According to r²SCAN+SOC, HfNbTi2Si4 (Pmmm, #47) (under an applied pressure of 6 GPa) has a density of states within about 0.2 eV of the Fermi level of 0.496 states/eV per atom.

At the r²SCAN level, WN (P-62m, #189) shows a density of states within about 0.2 eV of the Fermi level of 0.793 states/eV per atom.

According to PBEsol+SOC, Zr3Mo3Si2 (R32) has a density of states within about 0.2 eV of the Fermi level of 1.069 states/eV per atom.

According to LDA, ε-Cu3Sn (Pmmn) has a density of states within about 0.2 eV of the Fermi level of 0.257 states/eV per atom.

At the GGA-PBEsol level, ErVO4 (I-4m2) (on the lattice of ErTaO4) shows a density of states within about 0.2 eV of the Fermi level of 1.005 states/eV per atom, a spin polarisation near the Fermi level of -97.60 % and a largest spin moment on one atom of 2.840 μB.

According to r²SCAN, RuVCN (P63mc) has a density of states within about 0.2 eV of the Fermi level of 0.645 states/eV per atom.

At the GGA-PBE level, Ag3Cu2NiSn2 (R3m) (at 12 GPa) shows a density of states within about 0.2 eV of the Fermi level of 0.332 states/eV per atom.

According to GGA-PBEsol, HfCrN2 (P4/mmm) (on the lattice of TiCrN2) has a density of states within about 0.2 eV of the Fermi level of 0.316 states/eV per atom, a mean Fermi velocity of 6.079 10⁵ m/s, a spin polarisation near the Fermi level of -3.55 % and a largest spin moment on one atom of 2.237 μB.

According to GGA-PBE, GaAlNP (P-6m2, #187) (remark: doubtful) has a density of states within about 0.2 eV of the Fermi level of 0.079 states/eV per atom.

At the LDA level, CuHfN2 (P3m1, #156) shows a density of states within about 0.2 eV of the Fermi level of 0.822 states/eV per atom and a mean Fermi velocity of 2.643 10⁵ m/s.

According to GGA-PBE, Co4GeSi (P-6m2) has a density of states within about 0.2 eV of the Fermi level of 0.937 states/eV per atom.

At the GGA-PBEsol level, B2 FeCo (Pm-3m, #221) shows a density of states within about 0.2 eV of the Fermi level of 0.697 states/eV per atom, a mean Fermi velocity of 3.932 10⁵ m/s, a spin polarisation near the Fermi level of -54.28 % and a largest spin moment on one atom of 2.812 μB. In the lab, it shows an ordered moment of 2.9 μB (for Fe).

At the GGA-PBEsol level, Nb3VC2N2 (Cm, #8) (under uniaxial strain of +2% in the [001] direction) shows a density of states within about 0.2 eV of the Fermi level of 0.555 states/eV per atom, an energy relative to the unstrained cell of 4.597 meV/atom and a uniaxial stress, positive in tension of 7.182 GPa.

According to GGA-PBE, ordered Zr0.5Ti0.5Si2 (F222, #22) (biaxially strained by +0.8% in the (010) plane) has a density of states within about 0.2 eV of the Fermi level of 0.360 states/eV per atom, an energy relative to the unstrained cell of 2.445 meV/atom and a mean in-plane stress, positive in tension of 3.091 GPa.

According to GGA-PBE, a nanosheet of NbOS (in-plane εxx = εyy = +2.4%) has a density of states within about 0.2 eV of the Fermi level of 1.191 states/eV per atom, an energy relative to the unstrained cell of 19.05 meV/atom and a mean in-plane stress, positive in tension of 4.366 N/m.

At the LDA (VWN) level, L12 LaPd3 (biaxially strained by -3% in the (001) plane) (remark: doubtful) shows a density of states within about 0.2 eV of the Fermi level of 0.250 states/eV per atom.

According to GGA-PBEsol, Cu2CoGeS4 (I-42m, #121) (remark: not the ground state) has a density of states within about 0.2 eV of the Fermi level of 0.500 states/eV per atom, a spin polarisation near the Fermi level of -47.71 % and a largest spin moment on one atom of 1.854 μB.

At the r²SCAN level, Cu2ZnSnO4 (P4mm, #99) shows a density of states within about 0.2 eV of the Fermi level of 0.254 states/eV per atom.

According to vdW-DF-cx, ordered CdS0.5Se0.5 (R-3m, #166) (remark: doubtful) has a density of states within about 0.2 eV of the Fermi level of 0.123 states/eV per atom.

According to r²SCAN, AlCu (Pmmn, #59) ((010) in-plane biaxial strain of +3.6%, no out-of-plane cell relaxation) has a density of states within about 0.2 eV of the Fermi level of 0.260 states/eV per atom, a mean Fermi velocity of 8.676 10⁵ m/s, an energy relative to the unstrained cell of 27.06 meV/atom and a mean in-plane stress, positive in tension of 8.451 GPa.

At the GGA-PBEsol level, Zr2Zn (I4/mmm, #139) shows a density of states within about 0.2 eV of the Fermi level of 1.045 states/eV per atom and a mean Fermi velocity of 3.621 10⁵ m/s.

At the GGA-PBE level, ordered Zr0.5Ti0.5N (R-3m, #166) (biaxially strained by -2.4% in the (0001) plane) shows a density of states within about 0.2 eV of the Fermi level of 0.383 states/eV per atom, an energy relative to the unstrained cell of 18.08 meV/atom and a mean in-plane stress, positive in tension of -11.29 GPa.

According to PBE+rVV10L, AgNiO4 (Amm2, #38) has a density of states within about 0.2 eV of the Fermi level of 0.503 states/eV per atom.

At the vdW-DF2 level, PdTaNbS6 (Cm, #8) (under uniaxial strain of +2.25% in the [010] direction, other dimensions fixed) shows a density of states within about 0.2 eV of the Fermi level of 0.115 states/eV per atom.

According to GGA-PBEsol, HfNb (C2/m) has a density of states within about 0.2 eV of the Fermi level of 1.160 states/eV per atom.

At the PW91 level, NbTaTi2Si4 (Pmm2, #25) shows a density of states within about 0.2 eV of the Fermi level of 0.537 states/eV per atom.

At the revTPSS level, MgGaB2C2 (Pmm2) (on the lattice of MgAlB2C2) shows a density of states within about 0.2 eV of the Fermi level of 0.174 states/eV per atom.

According to GGA-PBEsol, Ti2NbMo3 (Cmmm, #65) (biaxially strained by -2.4% in the (001) plane) has a density of states within about 0.2 eV of the Fermi level of 1.158 states/eV per atom, an energy relative to the unstrained cell of 16.91 meV/atom and a mean in-plane stress, positive in tension of -6.464 GPa.

At the AM05 level, IrIn (Pm-3m, #221) shows a density of states within about 0.2 eV of the Fermi level of 0.583 states/eV per atom and a mean Fermi velocity of 3.158 10⁵ m/s.

At the revPBE level, VGeO4 (Cmmm, #65) (cell parameters taken from MnGeO4) shows a density of states within about 0.2 eV of the Fermi level of 0.454 states/eV per atom, a spin polarisation near the Fermi level of 98.14 % and a largest spin moment on one atom of 0.980 μB.

According to LDA, Si2GeC (P-4m2) (+0.8% uniaxial strain along [110]) has a density of states within about 0.2 eV of the Fermi level of 0.209 states/eV per atom, a mean Fermi velocity of 5.084 10⁵ m/s, an energy relative to the unstrained cell of 0.394 meV/atom and a uniaxial stress, positive in tension of 1.167 GPa.

At the GGA-PBEsol level, Ag2CuIn (P4/mmm) shows a density of states within about 0.2 eV of the Fermi level of 0.288 states/eV per atom, a mean Fermi velocity of 11.54 10⁵ m/s, a shear modulus (Hill average) of 26.25 GPa, a Young's modulus (Hill average) of 73.02 GPa, an elastic constant C11 of 129.4 GPa and an elastic constant C12 of 119.8 GPa.